Simulation summary

[r²SCAN+U] ZnSc2CrO6 [C2/c]: heat of formation = -2.85 eV/atom
[r²SCAN+rVV10] GaAlSbSe [No. 164]: heat of formation = -0.44 eV/atom
[r²SCAN+rVV10] Ca2SnS4 [No. 122], NSP calculation: heat of formation = -1.58 eV/atom
[DFT (r2SCAN)] dinickel boride [No. 140]: heat of formation = -0.29 eV/atom [expt.: formation enthalpy = -63.8 kJ/mol (tetragonal, 298 K)]